DFT results

With r²SCAN with HSE06 band edges, we obtain for a Ga interstitial in Ca3Ga2P4 in #15 (under the most favorable growth conditions for the defect) a formation energy in the +3 charge state with the Fermi level at the valence band maximum of 0.86 eV, a formation energy in the +2 charge state with the Fermi level at the valence band maximum of 1.19 eV and a formation energy in the +1 charge state with the Fermi level at the valence band maximum of 1.62 eV.

Calculations on the (111) surface of B20 MnSi in P213 (ending in half a plane of Si over 3 Mn) with r²SCAN yield a work function Φ of 4.3 eV.